Within DFT-PBEsol, the (100) surface of InPS2Se2 (C2) (8.8 Å film) is found to have an electron affinity χ of 4.35 eV.